Calculated properties

formula  space group  functional  r2SCAN gap without the coupling [eV]
C₁₁H₁₀O₂  P2₁  r2SCAN meta-GGA  2.65